Simulation summary

With r2SCAN meta-GGA, we obtain for trigonal AlTi [No. 164] a mean atomic volume of 16.7 A^3/atom.
Calculations on orthorhombic AlAsNP [No. 25] with r2SCAN meta-GGA yield a mean atomic volume of 15.7 A^3/atom.